When Bi2Mg2Sr [P-3m1] is calculated with r2SCAN+rVV10, the energy separation ΔE to the next valence band is 0.00 eV.

When Cl6La2Rb [C2/c] is calculated with r2SCAN+rVV10, the Vzz at the Rb nucleus is -3.93 ×10²¹ V/m², the Rb quadrupolar asymmetry parameter ηQ is 0.42, the magnitude of the Rb quadrupole coupling constant is 12.7 MHz, the frequency of the uppermost Rb NQR line is 6.53 MHz, the Vzz at the La nucleus is 6.23 ×10²¹ V/m² and the La quadrupolar asymmetry parameter ηQ is 0.42.